DFT results

Calculations on the reaction O-H* + MoOF4 → O-MoOF3* + HF at a full inhibitor layer of acetic acid (bound by AcOH + OH* → C2H3O2* + H2O; 3.4 per nm²), less one molecule per cell, on OH-terminated amorphous SiO2 (4.1 OH nm⁻²) (1.45 nm² slab cell, gas phase at 10 Pa) with transition-state theory on optB88-vdW//r2SCAN+rVV10 (remark: not checked against measurements; one patch of a glass that a learned potential made; the slab has a lower form; with estimated vibrations) yield a log10(net TOF / s⁻¹) at 250 °C, without competing reactions of -0.7, a log10(net TOF / s⁻¹) at 400 °C, without competing reactions of -0.8 and a log10(net TOF / s⁻¹) at 550 °C, without competing reactions of -0.7.